Calculated properties

Within r2SCAN, (NH₄)₂NaGaF₆ in Fm3̄m is found to have an E_form of -1.6 eV atom⁻¹.

LiCdGaF₆ in P3̄1c was studied in PBE, where its E_form equals -2.6 eV atom⁻¹.

Within r2SCAN, Li₂Al₃Si in P4̄m2 is found to have an E_form of 0.0 eV atom⁻¹.

TmAgZn in Pnma was studied in r2SCAN, where its E_form equals -0.4 eV atom⁻¹.

NaBa₂Au₃ in P3̄m1 was studied in r2SCAN, where its E_form equals -0.6 eV atom⁻¹.

Within PBEsol, BaMg₃In₂ in P6/mmm is found to have an E_form of -0.2 eV atom⁻¹.

Within r2SCAN+rVV10, RbAu in Pm3̄m is found to have an E_form of -0.2 eV atom⁻¹.

Sc₂Mg₆SnC in P3m1 was studied in r2SCAN, where its E_form equals -0.2 eV atom⁻¹.

Within r2SCAN+rVV10, ZrNF in P2₁/c is found to have an E_form of -2.9 eV atom⁻¹.

Within r2SCAN, ordered Na₀.₇₅Li₂.₂₅As in Pm3̄m is found to have an E_form of -0.7 eV atom⁻¹.

Within r2SCAN, Cs₄LuSc₃O₈ in P2₁2₁2₁ is found to have an E_form of -2.9 eV atom⁻¹.

Ir₂GaSi in Fm3̄m was studied in r2SCAN, where its E_form equals -0.3 eV atom⁻¹.

Within r2SCAN, RaPdH₃ in I4/mmm is found to have an E_form of -0.5 eV atom⁻¹.

tetragonal LaC₂ in I4/mmm was studied in r2SCAN, where its E_form equals -0.3 eV atom⁻¹. As measured, LaC2 (I4/mmm) has a formation enthalpy of -17 kcal/mol (298 K).

LaRe2Si2 in Imma was studied in r2SCAN, where its E_form equals -0.6 eV atom⁻¹.

Within r2SCAN+rVV10, ZnN₂H₄Te in P2₁ is found to have an E_form of -0.2 eV atom⁻¹.